Computed values

According to DFT-PBEsol, a sheet of HfPtSe2Te2 (remark: doubtful) has a vacuum work function of 5.02 eV.

According to DFT-r2SCAN, an atomically thin sheet of GeSb₂S₄ (on the lattice of GeSb2Se4) (remark: doubtful) has a vacuum work function of 5.34 eV.

At the DFT-PBE level, an atomically thin sheet of NbTaS₂Se₂ shows a vacuum work function of 4.97 eV.

At the rVV10 level, an atomically thin sheet of Bi₂ZrHfBr₂ (+1.5% biaxial strain in its plane) shows a vacuum work function of 4.44 eV.